Computed values

GGA-PBEsol predicts that rutile germanium oxide (8 GPa) has a change in cell volume of -3.199 %.